Computed values

| Compound | Symmetry | Case | Theory | Result |
|---|---|---|---|---|
| FeNbTe4 | P2/m | P = 3 GPa | LDA | theoretical bandgap 0.00 eV |
| FeCoNi2 | Pmma | +0.8% equibiaxial strain in (001) | GGA-PBEsol | longest Co–X distance (X = first-shell neighbor) 2.480 angstrom; out-of-plane strain normal to (001) -0.518 % |
| YAl5N6 | P-3m1 | - | LDA | ΔEf -1.58 eV per atom |
| NaLaZr2O6 | P4/mmm | - | r²SCAN | ΔEf -3.48 eV per atom |
| Sc3YN | Pm-3m | - | MACE-MPA-0 (machine-learned potential) | lowest optical phonon frequency at Γ (imaginary shown as negative) -114.6 cm⁻¹ |
| Te-I | - | -1.6% equibiaxial strain in (0001) | r²SCAN+D3(BJ) | lowest optical phonon frequency at Γ (imaginary shown as negative) 88.68 cm⁻¹ |
| TaWCo6 | P-6m2 | - | GGA-PBEsol | lowest optical phonon frequency at Γ (imaginary shown as negative) 109.3 cm⁻¹ |
| PbCd5S2Se4 | Cm | uniaxial [010] strain of +1.5%, laterally clamped | PBE0 | theoretical bandgap 2.13 eV |